Simulation summary

CsHf4O7N (space group P4_2/m, No. 84)
functional: DFT-r2SCAN
volume: 15 Å³ per atom

La3IrO6 (space group Ia-3, No. 206)
functional: DFT-HSE06
calculated band gap: 1.9 eV

BeSi4O9 (space group Aem2, No. 39)
functional: DFT-r2SCAN
volume: 12 Å³ per atom

RbInO2 (space group Pbca), (102) surface
functional: DFT-r2SCAN
surface energy: 0.7 J/m²

CdB2O4 (space group P6_3, No. 173), ion: Cu, by: interstitial, directions: 1
functional: r2SCAN (on a learned potential's structures, which DFT didn't relax again where its forces were small, with any size correction from that potential's own relaxations)
migration barrier for interstitial Cu along the easiest path: 2.01 eV

MgCdSi2As4 (space group Pc, No. 7)
functional: r2SCANh
net moment: 0.0 μB per atom

Cs2Ba2SrO4 (space group P-3m1)
functional: G₀W₀@r2SCAN
calculated band gap by G0W0: 3.06 eV

La2YB3O9 (space group C2/c, No. 15)
functional: DFT-HSE06
calculated least direct gap: 6.89 eV

Sr3CuMgP2F3 (space group P-3m1, No. 164)
functional: DFT-r2SCAN
density: 4.04 g/cm³
energy above competing phases: 21 meV/atom
cohesive energy: 4.50 eV/atom

Ta6Ga2Ge9As(001) surface (space group C2, No. 5)
functional: DFT-r2SCAN
surface energy: 1.4 J/m²

AlGeAsO6 (space group Pmn2_1, No. 31)
functional: DFT-r2SCAN
volume: 9 Å³ per atom

ThPd5Cd2 (space group P4/mmm, No. 123)
functional: DFT-r2SCAN
density: 11.62 g/cm³
energy above competing phases: 4 meV/atom
cohesive energy: 4.27 eV/atom
states at Fermi level: 0.21 per eV per atom

TlSc3S5 (space group P2_1/m, No. 11)
functional: r2SCAN+rVV10
density: 4.05 g/cm³
energy above competing phases: 5 meV/atom
cohesive energy: 5.32 eV/atom

Ba6Sc2Al3IrO15 (space group P-6m2, No. 187)
functional: DFT-r2SCAN
density: 5.58 g/cm³
energy above competing phases: 29 meV/atom
cohesive energy: 6.05 eV/atom

K3Mo4O12 (space group C2/m, No. 12)
functional: a learned potential, on slabs that it relaxed and DFT didn't
mean surface energy of the equilibrium shape, from slabs that a learned potential relaxed and DFT didn't: 0.49 J/m²
share of the equilibrium shape on its main form of face, from slabs that a learned potential relaxed and DFT didn't: 33 %
flatness of the equilibrium shape, from slabs that a learned potential relaxed and DFT didn't: 1.19
elongation of the equilibrium shape, from slabs that a learned potential relaxed and DFT didn't: 1.24
sphericity of the equilibrium shape, from slabs that a learned potential relaxed and DFT didn't: 0.89

Ti4SiB6 (space group Cmmm)
functional: DFT-r2SCAN
volume: 10 Å³ per atom